First-principles data

bare TiN(100), (ethylcyclopentadienyl)(pyrrolyl)ruthenium adsorbed on a full inhibitor layer of aniline (bound by aniline → C6H6N* + ½ H2; 4.5 per nm²), less one molecule per cell,, 1.78 nm² cell, gas at 10 Pa / transition-state theory on rev-vdW-DF2//r2SCAN+rVV10 (remark: not checked against measurements; with estimated vibrations) / log10 of the equilibrium fractional coverage by the intact molecule at 250 °C, ignoring reactions -9.8